Computed values

formula, space group, case, method, result, expt.
L12 VRh3, -, "rhodium-site silicon, 1-in-24 replacement", r2SCAN, lattice constant a 3.770 Å; mean distance from the doped site to its 12 nearest neighbours 2.662 Å; change in volume per atom -0.281 %, -
FeCo3PtNi3, R-3m, -, PBEsol, lattice constant a 5.023 Å; lattice constant c 12.30 Å, -
silver tantalate, P4/mbm, -, HSE06, lattice constant a 5.548 Å; lattice constant c 3.961 Å; density 9.175 g/cm³; mean distance to the nearest neighbour 2.102 Å; shortest distance between two atoms 1.981 Å, AgTaO3 (perovskite type): density 9.244 g/cm³ (X-ray cell volume)
trigonal GST-147, -, "antimony-site cadmium (site 1 of 2), 1-in-16 replacement", r2SCAN+rVV10, lattice constant a 4.249 Å; lattice constant c 24.00 Å; mean distance from the doped site to its 6 nearest neighbours 3.048 Å; change in volume per atom -1.518 %, -
ferroelectric lithium tantalate, -, "lithium-site scandium, 1-in-8 replacement", r2SCAN, lattice constant a 5.188 Å; lattice constant c 13.87 Å; mean distance from the doped site to its 6 nearest neighbours 2.138 Å; change in volume per atom 2.526 %, -
Cu3Au-type Ni3In, -, "indium-site vanadium, 1-in-8 replacement", r2SCAN, lattice constant a 3.675 Å; mean distance from the doped site to its 12 nearest neighbours 2.510 Å; change in volume per atom -1.952 %, -
Zr2Fe3Si, P63/mmc, -, PBEsol, lattice constant a 4.923 Å; lattice constant c 7.920 Å, -
Pb2SnS2Te, P-3m1, -, HSE06, lattice constant a 4.309 Å; lattice constant c 10.56 Å, -
In2Al2NP3, Cm, -, r2SCAN, lattice constant a 6.674 Å; lattice constant b 3.857 Å; lattice constant c 12.70 Å; density 3.968 g/cm³; mean distance to the nearest neighbour 2.305 Å; mean distance from In to its nearest neighbour 2.237 Å, -
BaNi3Ge2, P63/mmc, -, r2SCAN, lattice constant a 4.030 Å; lattice constant c 15.13 Å, -
Ga2AlBN4, P-42m, -, r2SCAN, lattice constant a 4.249 Å; lattice constant c 4.247 Å, -
CaMg2N2, P-3m1, "Se substituting for N, 1 in 12", r2SCAN, lattice constant a 3.586 Å; lattice constant c 6.217 Å; mean distance from the doped site to its 4 nearest neighbours 2.532 Å; change in volume per atom 5.905 %, -
Ti6CoGa2, P-62m, "titanium-site manganese (14-fold site), 8.33% Mn-doped", r2SCAN, lattice constant a 7.278 Å; lattice constant c 3.086 Å; mean distance from the doped site to its 2 nearest neighbours 2.470 Å; change in volume per atom -0.849 %, -
Ir2AuZn3, Cmmm, -, r2SCAN, lattice constant a 4.219 Å; lattice constant b 12.72 Å; lattice constant c 3.147 Å, -
CoTeBr, Cm, -, r2SCAN+rVV10, lattice constant a 6.221 Å; lattice constant b 3.593 Å; lattice constant c 6.591 Å, -
Na4Ag2PSb, Amm2, "antimony-site silicon, 1-in-4 replacement", r2SCAN, lattice constant a 5.644 Å; lattice constant b 8.878 Å; lattice constant c 7.516 Å; mean distance from the doped site to its 2 nearest neighbours 2.478 Å; change in volume per atom -1.504 %, -
Rh7In, Fm-3m, "Ag substituting for In, 1 in 4", r2SCAN, lattice constant a 7.702 Å; mean distance from the doped site to its 12 nearest neighbours 2.715 Å; change in volume per atom -0.422 %, -
TaNbW2, Fm-3m, -, r2SCAN, lattice constant a 6.454 Å; density 15.85 g/cm³; mean distance to the nearest neighbour 2.795 Å; shortest distance between two atoms 2.795 Å, -
K2AgSb, Cmcm, "silver-site cadmium, 1-in-8 replacement", r2SCAN, lattice constant a 10.50 Å; lattice constant b 8.423 Å; lattice constant c 6.252 Å; mean distance from the doped site to its 2 nearest neighbours 2.757 Å; change in volume per atom 0.733 %, -
zinc molybdate, C2/m, "oxygen-site nitrogen (site 3 of 5), 1-in-16 replacement", HSE06, lattice constant a 10.27 Å; lattice constant b 9.573 Å; lattice constant c 6.978 Å; mean distance from the doped site to its nearest neighbour 1.920 Å; change in volume per atom 0.146 %, -
Y2InN, R-3m, "nitrogen-site phosphorus, 1-in-7 replacement", r2SCAN, lattice constant a 3.589 Å; lattice constant c 23.51 Å; mean distance from the doped site to its 6 nearest neighbours 2.649 Å; change in volume per atom 3.369 %, -
CrAl, Pnma, -, PBEsol, lattice constant a 8.476 Å; lattice constant b 4.103 Å; lattice constant c 5.802 Å, -
La2PdSi3, Fmmm, "lanthanum-site calcium (next to 4 Pd and 8 Si), 1-in-8 replacement", r2SCAN, lattice constant a 8.321 Å; lattice constant b 8.806 Å; lattice constant c 14.37 Å; mean distance from the doped site to its 12 nearest neighbours 3.253 Å; change in volume per atom -0.604 %, -
tetragonal tungsten(VI) oxide, P4/nmm, "tungsten-site platinum, 1-in-8 replacement", r2SCAN, lattice constant a 5.339 Å; lattice constant c 3.910 Å; mean distance from the doped site to its 6 nearest neighbours 1.914 Å; change in volume per atom -0.563 %, -
Ti3VC2N2, Cm, -, r2SCAN, lattice constant a 9.978 Å; lattice constant b 2.993 Å; lattice constant c 5.182 Å; density 5.371 g/cm³; mean distance to the nearest neighbour 2.089 Å; β of the conventional cell 99.87 °, -
Pt7Cu, Fm-3m, "platinum-site rhodium (next to 12 Pt), 1-in-28 replacement", r2SCAN, lattice constant a 7.796 Å; mean distance from the doped site to its 12 nearest neighbours 2.738 Å; change in volume per atom -0.369 %, -
Sr2ScTaO6, C2/m, "strontium-site barium, 1-in-6 replacement", HSE06, lattice constant a 9.882 Å; lattice constant b 5.720 Å; lattice constant c 5.734 Å; mean distance from the doped site to its 5 nearest neighbours 2.751 Å; change in volume per atom 1.139 %, -
Ni9In2Sb, P4/mmm, -, r2SCAN, lattice constant a 3.691 Å; lattice constant c 11.09 Å, -
strontium pyroniobate, C2/m, -, HSE06, lattice constant a 6.946 Å; lattice constant b 10.26 Å; lattice constant c 5.614 Å, -
NaCl-type neptunium nitride, -, "neptunium-site yttrium, 1-in-16 replacement", PBEsol, lattice constant a 4.798 Å; mean distance from the doped site to its 6 nearest neighbours 2.418 Å; change in volume per atom 0.296 %, -
IrGaAl4, Fddd, "Ru substituting for Ir, 1 in 4", r2SCAN, lattice constant a 8.425 Å; lattice constant b 8.443 Å; lattice constant c 11.78 Å; mean distance from the doped site to its 8 nearest neighbours 2.496 Å; change in volume per atom -0.050 %, -
HgIn4P4S, R3m, "sulfur-site selenium, 1-in-4 replacement", r2SCAN, lattice constant a 4.182 Å; lattice constant c 51.42 Å; mean distance from the doped site to its 4 nearest neighbours 2.690 Å; change in volume per atom 0.550 %, -